PBEsol+D3 gives Ca4Cd2As2BiSb (Cm) a hole conductivity effective mass (directional harmonic mean) of 0.249 m_0. MGGAC predicts that GeH3Cl (Cmc21) (remark: doubtful) has a hole conductivity effective mass (directional harmonic mean) of 1.712 m_0. mBJ gives HfSi$_{2}$O$_{6}$ (C222, orthorhombic) (under an applied pressure of 10 GPa) (remark: doubtful) a hole conductivity effective mass (directional harmonic mean) of 2.034 m_0. TASK gives LiHg2AlSe4 (I-4) a hole conductivity effective mass (directional harmonic mean) of 0.497 m_0. HSE06 gives In2B3N5 (I-4m2) (remark: doubtful) a hole conductivity effective mass (directional harmonic mean) of 0.616 m_0. LDA gives C$_{8}$H$_{6}$N$_{2}$S$_{6}$ (P2$_{1}$/c, monoclinic) a hole conductivity effective mass (directional harmonic mean) of 1.298 m_0. MS0 gives Mg$_{6}$SnO$_{8}$ (Fm$\bar{3}$m, cubic) (remark: doubtful) a hole conductivity effective mass (directional harmonic mean) of 1.607 m_0. BLYP predicts that Sr4PBr5 (C2/m) has a hole conductivity effective mass (directional harmonic mean) of 0.997 m_0.